Q: What does hybrid DFT (HSE06) give for Ti6Rh7Al16 [Fm-3m]?
A: The density of states N(E) averaged over approximately EF ± 0.4 eV is 0.401 states/eV per atom.

Q: What does hybrid DFT (HSE06) give for Cu substituting for Ag in AgGa6Sn [P4/mmm] (1 in 4)?
A: The density of states N(E) averaged over approximately EF ± 0.4 eV is 0.323 states/eV per atom.

Task: estimate the hybrid DFT (HSE06) result for Al_Ni in tetragonal AgNiTi [No. 107] (1 in 9).
Answer: density of states N(E) averaged over approximately EF ± 0.4 eV 0.323 states/eV per atom

Task: estimate the DFT (PBEsol) result for neutral Ag_i in rhombohedral AgPt2Mg4 [No. 166] (28-atom cell).
Answer: density of states N(E) averaged over approximately EF ± 0.4 eV 0.336 states/eV per atom

Q: What does DFT (r2SCAN) give for orthorhombic Al12NiRu [No. 38]?
A: The density of states N(E) averaged over approximately EF ± 0.4 eV is 0.368 states/eV per atom.

Task: estimate the DFT (PBEsol) result for Zn_Ni in tetragonal NiHfSi2 [No. 129] (1 in 8).
Answer: density of states N(E) averaged over approximately EF ± 0.4 eV 0.551 states/eV per atom

Task: estimate the hybrid DFT (HSE06) result for In_Ir in cubic Ni7Ir [No. 225] (1 in 4).
Answer: density of states N(E) averaged over approximately EF ± 0.4 eV 0.291 states/eV per atom, spin polarization around the Fermi energy -35.09 % and largest local magnetic moment (spin contribution) 1.143 Bohr magnetons

Task: estimate the TPSS result for neutral V_Pd in trigonal PdS [No. 164] (under +2% of biaxial strain in the (0001) plane, 36-atom cell).
Answer: density of states N(E) averaged over approximately EF ± 0.4 eV 0.598 states/eV per atom

Task: estimate the hybrid DFT (HSE06) result for neutral Te_Ag in monoclinic SnCuAgTe3 [No. 11] (24-atom cell) (remark: doubtful: the cells may differ in a second way, such as a distortion that only some of them made, so their differences needn't come from the stated change).
Answer: density of states N(E) averaged over approximately EF ± 0.4 eV 0.355 states/eV per atom

Q: What does hybrid DFT (HSE06) give for neutral Ni_i in trigonal BiIn2Ni2 [No. 156] (30-atom cell)?
A: The density of states N(E) averaged over approximately EF ± 0.4 eV is 0.350 states/eV per atom.

Q: What does hybrid DFT (HSE06) give for neutral H_i in orthorhombic Al3Cu2NiIr2 [No. 35] (32-atom cell)?
A: The density of states N(E) averaged over approximately EF ± 0.4 eV is 0.326 states/eV per atom.

Task: estimate the optB88-vdW result for Zr2TaNbSe4Te4 [C2/m].
Answer: density of states N(E) averaged over approximately EF ± 0.4 eV 0.420 states/eV per atom